Simulation summary

Crystal	Space group	Theory	Bulk modulus K [GPa]
Y<sub>4</sub>SnSiS<sub>2</sub>	I-4m2	HSE06	73
Ta2NbW2Mo	I4mm	MACE-MPA-0 (machine-learned potential)	281